Calculated properties

Cr2AgRb3O8 (P-3m1) by r2SCAN meta-GGA -> formation energy -1.91 eV atom⁻¹
CuBiO2 (Immm) by r2SCAN meta-GGA -> formation energy -0.92 eV atom⁻¹
Sn2InAu9 (P-1) by r2SCAN meta-GGA -> formation energy -0.04 eV atom⁻¹
NiPb2LiO6 (P1) by r2SCAN+U -> formation energy -1.21 eV atom⁻¹
NiZnCuF6 (P4_2nm) by r2SCAN+U -> formation energy -2.25 eV atom⁻¹
Al3Rh4Hf (R-3m) by r2SCAN meta-GGA -> formation energy -1.09 eV atom⁻¹
Ac2PbCaO6 (P2_1/c) by r2SCAN meta-GGA -> formation energy -2.83 eV atom⁻¹
Pd5FeAs (P4/mmm) by r2SCAN meta-GGA -> formation energy -0.30 eV atom⁻¹
HoICl2 (C2/m) by r2SCAN+rVV10 -> formation energy -2.32 eV atom⁻¹
Rh3B (Imm2) by r2SCAN meta-GGA -> formation energy -0.17 eV atom⁻¹
La4GaGe2 (I-42d) by r2SCAN meta-GGA -> formation energy -0.80 eV atom⁻¹
Ni3La (R-3m) by r2SCAN meta-GGA -> formation energy -0.26 eV atom⁻¹ [lab value: formation enthalpy -84.1 kJ/mol]
GaMgBaGe2 (I-4m2) by r2SCAN meta-GGA -> formation energy -0.47 eV atom⁻¹
Al2In3F9 (R-3c) by r2SCAN meta-GGA -> formation energy -2.92 eV atom⁻¹
LaMg14Al (Amm2) by r2SCAN meta-GGA -> formation energy 0.00 eV atom⁻¹
CsCmPo2 (R-3m) by r2SCAN+rVV10 -> formation energy -1.31 eV atom⁻¹
Sr2SiS4 (Pnma) by r2SCAN meta-GGA -> formation energy -1.77 eV atom⁻¹
Ba6O3NF2 (C2/m) by r2SCAN meta-GGA -> formation energy -2.52 eV atom⁻¹
NpCoMg2O6 (R3) by r2SCAN+U -> formation energy -2.71 eV atom⁻¹
iridium monoboride (P-6m2) by r2SCAN meta-GGA -> formation energy -0.21 eV atom⁻¹
Cr4Mn3BaO12 (Im-3) by r2SCAN+U -> formation energy -2.29 eV atom⁻¹
GaZn2Ag4 (Cmmm) by r2SCAN meta-GGA -> formation energy 0.03 eV atom⁻¹
Na3OBr (Pm-3m) by r2SCAN meta-GGA -> formation energy -1.56 eV atom⁻¹
Al2Ni4LaCa2 (C2/m) by r2SCAN meta-GGA -> formation energy -0.37 eV atom⁻¹
SnMg3SrN4 (Cm) by r2SCAN meta-GGA -> formation energy -0.74 eV atom⁻¹
NbIrSr2O6 (Fm-3m) by r2SCAN meta-GGA -> formation energy -2.61 eV atom⁻¹
TiCoTeO6 (P-31c) by r2SCAN+U -> formation energy -1.89 eV atom⁻¹
Sn2SeBrCl (P2/c) by r2SCAN+rVV10 -> formation energy -0.71 eV atom⁻¹
C22H27Cl2NPb (C2) by r2SCAN+rVV10 -> formation energy -0.07 eV atom⁻¹
TiThAsO (P4/nmm) by r2SCAN meta-GGA -> formation energy -2.31 eV atom⁻¹
ordered Zr0.75Ti0.25Fe2 (R3m) by r2SCAN meta-GGA -> formation energy -0.20 eV atom⁻¹
GaZn6AuBa2 (C2/m) by r2SCAN meta-GGA -> formation energy -0.30 eV atom⁻¹